formula	case	functional	remark	result
the reaction Mo((CH3)3CN)2(N(CH3)2)(NH)* → Mo((CH3)3CN)2(HN(CH3)2)N* on Mo/N-terminated β-Mo2N(001)	-	r2SCAN+rVV10//rev-vdW-DF2	this method puts whole depositions too far uphill; the program warned about an electronic state	reaction energy at infinite separation of the adsorbed species 1.43 eV
non-crystalline SiO₂ with 4.1 surface OH groups per square nanometer	reaction O-H* + Ru(cymene)(chd) → O-Ru(cymene)(chd·H)* (Ru(cymene)(chd) = (1,3-cyclohexadiene)(p-cymene)ruthenium) at a full inhibitor layer of (dimethylamino)trimethylsilane (bound by SiMe3(NMe2) + H* → SiC3H9* + C2H7N; 2.8 per nm²), less one molecule per cell,, A = 1.45 nm² per cell	HSE06-D3(BJ)//r2SCAN+rVV10	not checked against measurements; one patch of a glass that a learned potential made; the slab has a lower form	final-state energy with products adsorbed, relative to reactants at infinite separation 0.04 eV
the reaction CCCCC* → CCCC* + C* on Mo(110)	-	r2SCAN+rVV10//rev-vdW-DF2	not checked against measurements	reaction energy at infinite separation of the adsorbed species -0.77 eV
loss of one F atom from adsorbed SiF₃ to the Ir(211) surface, leaving SiF₂* and F*	-	RPBE//rev-vdW-DF2	not checked against measurements	reaction energy at infinite separation of the adsorbed species 0.51 eV
loss of one H atom from adsorbed CH₂NC to the Rh(111) surface, leaving CHNC* and H*	-	optB88-vdW//rev-vdW-DF2	not checked against measurements	reaction energy at infinite separation of the adsorbed species 0.31 eV
F-terminated amorphous Al₂O₃ (7.2 F nm⁻²)	reaction MoF6 → MoF5* + F*, A = 1.11 nm² per cell	optB88-vdW//r2SCAN+rVV10	not checked against measurements; one patch of a glass that a learned potential made; the slab has a lower form	final-state energy with products adsorbed, relative to reactants at infinite separation -1.99 eV
Ti(NH₃)I₃* fragmentation step giving TiI₃* + NH₃* on a TiN(100) slab with an N/Ti mixed termination	-	rev-vdW-DF2	this method puts whole depositions too far uphill	reaction energy at infinite separation of the adsorbed species 0.25 eV
otherwise H-covered Si(001)-2×1, with one Ga atom just under the site	reaction Cl* + H* → HCl(g) (recombinative desorption) at the two atoms of one dimer (Si-Cl and Si-H), 2.36 nm² cell	HSE06-D3(BJ)//r2SCAN+rVV10	not checked against measurements	reaction energy to the separated products 2.14 eV; energy change of reaction up to the adsorbed products 1.90 eV; desorption energy E_des (gaseous product) 0.24 eV
the reaction SiH3CH2CHCH2* → CH2CHCH2* + SiH3* on Si-terminated MnP-type RhSi(011) (axes b < a < c)	-	optB88-vdW//rev-vdW-DF2	not checked against measurements	reaction energy at infinite separation of the adsorbed species -0.81 eV
transfer of SiI₃ from adsorbed cyclo[CH(SiI₃)CHCHCHCH] to the Si-terminated (112) face of tetragonal MoSi₂ to leave adsorbed Cp	-	r2SCAN+rVV10//rev-vdW-DF2	not checked against measurements; the surface itself rearranges	reaction energy at infinite separation of the adsorbed species -0.33 eV
Si(001)-(2×1)-H surface	reaction BH3(g) + H* → BH2* + H2(g) (exchange with a surface group; the two bonds swap partners) at a surface Ge atom next to Si, A = 2.36 nm² per surface cell	rev-vdW-DF2//r2SCAN+rVV10	not checked against measurements	reaction energy from separated reactants to separated products -0.22 eV
bare W(110)	reaction toluidine → C7H8N* + H* (by C-H scission; toluidine = p-toluidine), 1.13 nm² cell	rev-vdW-DF2//r2SCAN+rVV10	not checked against measurements	final-state energy with products adsorbed, relative to reactants at infinite separation -3.90 eV